Computed values

cubic elemental silicon in Fd-3m, #227, Zr_i at the core of the undissociated screw dislocation, Burgers vector 1/2⟨110⟩, line along ⟨110⟩, core structure: glide set, reconstructed with a double period, one defect per 15.4 Å of line by HSE06 on r²SCAN geometries (remark: the same calculation in r2SCAN missed its lab check) → dislocation binding energy for a Fermi level 0.22 eV above the valence band maximum, positive if attractive 1.47 eV, dislocation binding energy for a Fermi level 0.95 eV above the valence band maximum, positive if attractive 1.99 eV
monoclinic zirconium(IV) oxide in P2₁/c, #14, C substitutional on O neighboring a Sr substitutional on Zr, charge +1, spin 1/2, on the O site with 3 Zr at a mean 2.09 Å, about C1 symmetry, nucleus: Sr with 6 O at 2.31 to 2.44 Å and 1 C at 2.54 Å, part of the defect, 2.54 Å from the atom with the most spin by r²SCAN on HSE06 geometries (remark: this charge is never the stable one) → CQ(⁸⁷Sr) 89.7 MHz, Voronoi spin population of the atom 0.012 electrons
(100) face of β-ZrF₄, ligand transfer F* + AlCl(CH3)2 → Cl* + AlF(CH3)2, which hands Cl to a top Zr atom (originally bonded to 6 F), 1.54 nm² surface cell by r²SCAN+rVV10 (remark: this method missed its lab check on barriers; a higher saddle may lie on the way; a lower path may exist; a more strongly bound state lies off this path) → overall barrier height with desorption, max(Ej − Ei) for state j after state i 1.82 eV
S adatom on Rh(100) by r²SCAN+rVV10 (remark: the program warned about an electronic state) → nearest-neighbor Rh distance at the lowest-energy site 2.32 angstrom, height h at the preferred adsorption site, above the top atom of the clean surface 1.36 angstrom, Bader partial charge at the energetically preferred site -0.37 e, magnitude of the adatom's Hirshfeld magnetic moment (spin only) at the lowest-energy site 0.00 Bohr magnetons
O-covered GaAs(110) at a coverage of 8.9 O atoms/nm², starting from the clean surface, removal of one surface atom as AsO(g), 1.35 nm² surface cell by rev-vdW-DF2//r²SCAN+rVV10 (remark: not checked against measurements; a rebuilt layer, which a real surface needn't reach; an upper bound) → ΔE_removal at the most favorable site found, with any ligands drawn from the surface 4.22 eV
the aqueous oxidation of the Si-Ge bond of SiH2(GeH3)-GeH3 (a cluster model of SiGe) by H2O2, 6 further explicit waters, etchant at 1 mol/L, multistep oxidation by ωB97M-V/SMD//B3LYP-D4 (remark: this method missed its lab check; a structure keeps a stray imaginary mode) → ΔG of the product complex vs. separated reactants (25 °C) -392.8 kJ/mol
reaction HCOOH* → HCO* + OH* on Ru(10-15) precovered with 1.2 dmbd per nm², 1.69 nm² cell, dmbd: 2,3-dimethylbutadiene by RPBE//rev-vdW-DF2 (remark: an adsorbed state may be short-lived) → reaction barrier measured from the adsorbed reactant 0.40 eV
wurtzite gallium mononitride in P6₃mc, #186, O substitutional on N neighboring a missing Ga atom, spin magnetic moments of 1 and 2 μB in charge states +1 and 0, respectively by HISS (remark: the spin is unsure; may be a broken-symmetry spin state) → ΔQ (+1/0) 1.91 amu^½ Å, largest atomic displacement between the +1 and 0 charge states 0.16 angstrom